DFT results

[PBE+rVV10L] AlCuAg (P3m1) (remark: doubtful: the k-mesh, or the interpolation on it, may be too coarse): mean density of states in a window of roughly ±0.4 eV centred on E_F = 0.297 states/eV per atom
[rev-vdW-DF2] Sn₅CuO₆ (P4mm): mean density of states in a window of roughly ±0.4 eV centred on E_F = 0.141 states/eV per atom